DFT results

formula & symmetry & system & theory & E$_{strain}$ [meV per atom] & average in-plane stress (σ$_{xx}$ + σ$_{yy}$)/2 (tensile > 0) [GPa] \\
\hline
trigonal ordered Ga$_{0.5}$Al$_{0.5}$N & P3m1, no. 156 & +2.4% equibiaxial strain in (10-10), other strain components zero & PBEsol & 16.73 & 10.24 \\